First-principles data

Crystal, Case, Method, Remark, Energy change on moving the solute from a substitutional site in bulk Mo to the most stable segregation site [eV]
S at the Σ17 (530)[001] symmetric tilt grain boundary in bcc Mo, one solute atom per 0.87 nm², GGA-PBEsol, the same calculation in r2SCAN missed its lab check, -2.20